According to PBEsol ΔSCF on r2SCAN+rVV10 geometries, a surface O atom (bonded to 3 Hf, and to Zr of the adsorbate; 1.5 Å below the adsorbate-free surface's top heavy atom) beside the adsorbed product of the step O-H* + O-Zr(C5H5)(NMe2)2* → (O)2Zr(C5H5)(NMe2)* + HNMe2 (earlier: ZrCp(NMe2)3 binds at O-H and loses NMe2 as HNMe2) on hydroxylated m-HfO$_{2}$(-111) with terminal and bridging OH coverages of 2.3 and 2.3 nm⁻² (adsorbate coverage of 0.76 per nm²) (remark: its lab check passed, but had no case like this; the product may have lower forms) has an E$_{B}$(O 1s) (adsorbate-free surface E$_{vac}$ = 0, calibrated to one experimental line) of 535.34 eV and an O 1s core-level shift with respect to the substrate line of -0.01 eV.

According to r2SCAN ΔSCF on r2SCAN+rVV10 geometries, a surface O atom (bonded to 2 Zr, and to Ta of the adsorbate; level with the adsorbate-free surface's top heavy atom; one of 2 alike) beside the adsorbed product of the step O-H* + Ta(NMe2)5 → O-Ta(NMe2)4* + HNMe2 on (001)-oriented monoclinic ZrO$_{2}$ after surface hydroxylation (7.5 × 10¹⁴ OH/cm² in bridging sites) (adsorbate coverage of 0.93 per nm²) (remark: its lab check passed, but had no case like this; the product may have lower forms) has an E$_{B}$(O 1s) (adsorbate-free surface E$_{vac}$ = 0, calibrated to one experimental line) of 534.72 eV, an O 1s core-level shift with respect to the substrate line of -0.30 eV, an O 1s BE shift from the substrate line (initial-state part only) of -0.24 eV and an O 1s core-level shift from the substrate line (final-state part only) of -0.06 eV.

According to r2SCAN ΔSCF on r2SCAN+rVV10 geometries, an O atom (in C3H9O3Sn; bonded to C and Sn, and to Zn of the surface) of the adsorbed product of the step O-H* + Sn(OMe)4 → O-Sn(OMe)3* + MeOH on hydroxylated wurtzite ZnO(0001) (5.6 bridging OH/nm²) (adsorbate coverage of 0.92 per nm²) (remark: its lab check passed, but had no case like this; the slab has an unscreened polarization field; the slab's own field lowers the top's lines by roughly 0.2 eV against the substrate's; the product may have lower forms) has an E$_{B}$(O 1s) (adsorbate-free surface E$_{vac}$ = 0, calibrated to one experimental line) of 534.90 eV, an O 1s core-level shift with respect to the substrate line of 1.63 eV and an O 1s BE shift from the substrate line (initial-state part only) of 0.71 eV.

According to HSE06 ΔSCF on r2SCAN+rVV10 geometries, a surface O atom (bonded to Si, and to Ta of the adsorbate; 0.1 Å above the adsorbate-free surface's top heavy atom) beside the adsorbed product of the step O-Ta(NMe2)4* + O3 → O-Ta(NMe2)3(NMeCH2-OOOH)* (earlier: Ta(NMe2)5 binds at O-H and loses NMe2 as HNMe2) on silanol-terminated SiO$_{2}$ (α-cristobalite, (101) face) with 4.9 single ≡Si–OH sites per nm² (adsorbate coverage of 0.61 per nm²) (remark: its lab check passed, but had no case like this; the product may have lower forms) has an E$_{B}$(O 1s) (adsorbate-free surface E$_{vac}$ = 0, calibrated to one experimental line) of 536.22 eV and an O 1s core-level shift with respect to the substrate line of -1.73 eV.

At the PBEsol ΔSCF on r2SCAN+rVV10 geometries level, a surface O atom (bonded to 3 Al; 2.5 Å below the adsorbate-free surface's top heavy atom) beside intact adsorbed aniline on α-Al$_{2}$O$_{3}$ with a hydroxylated (0001) facet carrying terminal OH at 5.1 nm⁻² and bridged OH at 5.1 nm⁻² (adsorbate coverage of 0.73 per nm²) (remark: at best metastable, as a reacted form is lower; a bond of the surface opens) shows an E$_{B}$(O 1s) (adsorbate-free surface E$_{vac}$ = 0, calibrated to one experimental line) of 535.88 eV and an O 1s core-level shift with respect to the substrate line of -0.63 eV.